{"compound": "perovskite holmium chromite", "system": "temperature: 300", "method": "HSE06", "remark": "without scattering by spins", "κL along the highest-κL direction (BTE, HSE06, 300 K) [W/(m K)]": 9.62, "isotopically pure mean κL at 300 K (HSE06, BTE) [W/(m K)]": 9.11, "300 K lattice thermal conductivity (LTC) along a from the Peierls–Boltzmann equation using HSE06 [W/(m K)]": 9.62, "lattice thermal conductivity κb at 300 K from HSE06 BTE calculations [W/(m K)]": 8.62, "phonon thermal conductivity along c at 300 K from Boltzmann transport calculations with the HSE06 hybrid functional [W/(m K)]": 9.00}
{"compound": "FeAlO3", "space_group": "R-3", "system": "temperature: 300", "method": "HSE06", "remark": "without scattering by spins", "κL along the highest-κL direction (BTE, HSE06, 300 K) [W/(m K)]": 15.75, "isotopically pure mean κL at 300 K (HSE06, BTE) [W/(m K)]": 15.71, "300 K lattice thermal conductivity (LTC) along a from the Peierls–Boltzmann equation using HSE06 [W/(m K)]": 15.62, "lattice thermal conductivity κb at 300 K from HSE06 BTE calculations [W/(m K)]": 15.62, "phonon thermal conductivity along c at 300 K from Boltzmann transport calculations with the HSE06 hybrid functional [W/(m K)]": 15.75}
{"compound": "Ti2VO4", "space_group": "#43", "system": "temperature: 300", "method": "HSE06", "remark": "without scattering by spins", "κL along the highest-κL direction (BTE, HSE06, 300 K) [W/(m K)]": 12.59, "isotopically pure mean κL at 300 K (HSE06, BTE) [W/(m K)]": 9.96, "300 K lattice thermal conductivity (LTC) along a from the Peierls–Boltzmann equation using HSE06 [W/(m K)]": 9.31, "lattice thermal conductivity κb at 300 K from HSE06 BTE calculations [W/(m K)]": 7.83, "phonon thermal conductivity along c at 300 K from Boltzmann transport calculations with the HSE06 hybrid functional [W/(m K)]": 12.59}
{"compound": "MgBeSe2", "space_group": "#122", "method": "HSE06", "κL along the highest-κL direction (BTE, HSE06, 300 K) [W/(m K)]": 20.04, "ΔκL/κL from natural to isotopically pure composition (HSE06, 300 K) [%]": 10.2}
{"compound": "Cd3ZnSe4", "space_group": "P-43m", "method": "HSE06", "κL along the highest-κL direction (BTE, HSE06, 300 K) [W/(m K)]": 6.92}
{"compound": "ZnHfN2", "space_group": "#156", "system": "temperature: 300", "method": "HSE06", "κL along the highest-κL direction (BTE, HSE06, 300 K) [W/(m K)]": 10.59, "isotopically pure mean κL at 300 K (HSE06, BTE) [W/(m K)]": 10.24, "4-phonon scattering normalised by total scattering for heat-transporting modes at 300 K (phonon Boltzmann equation, HSE06 hybrid DFT) [%]": 8.1, "mean free path above which phonons carry half of the heat at 300 K (Boltzmann transport, HSE06) [nm]": 40.5, "300 K lattice thermal conductivity (LTC) along a from the Peierls–Boltzmann equation using HSE06 [W/(m K)]": 10.59, "lattice thermal conductivity κb at 300 K from HSE06 BTE calculations [W/(m K)]": 10.59}
{"compound": "CuNbO3", "space_group": "#12", "method": "HSE06", "κL along the highest-κL direction (BTE, HSE06, 300 K) [W/(m K)]": 4.27, "ΔκL/κL from natural to isotopically pure composition (HSE06, 300 K) [%]": 0.21}
{"compound": "MnSnF6", "space_group": "#148", "system": "temperature: 300", "method": "HSE06", "remark": "without scattering by spins", "κL along the highest-κL direction (BTE, HSE06, 300 K) [W/(m K)]": 1.76, "isotopically pure mean κL at 300 K (HSE06, BTE) [W/(m K)]": 1.61, "300 K lattice thermal conductivity (LTC) along a from the Peierls–Boltzmann equation using HSE06 [W/(m K)]": 1.54, "lattice thermal conductivity κb at 300 K from HSE06 BTE calculations [W/(m K)]": 1.54, "phonon thermal conductivity along c at 300 K from Boltzmann transport calculations with the HSE06 hybrid functional [W/(m K)]": 1.76}